Simulation summary

1. unsupported (001) nanosheet of 2 cation layers taken from the Pbcn polymorph of TiO2 (isostructural with α-PbO2), indexed with a = 4.5 Å, b = 5.5 Å, c = 4.9 Å, no adsorbates: LDA on r2SCAN+rVV10 geometries (remark: not checked against measurements; the film left that phase as it relaxed, and what it became depends on the search; these methods wrongly put other TiO2 phases below rutile) ΔE vs. bulk rutile (P42/mnm) 960.7 meV per cation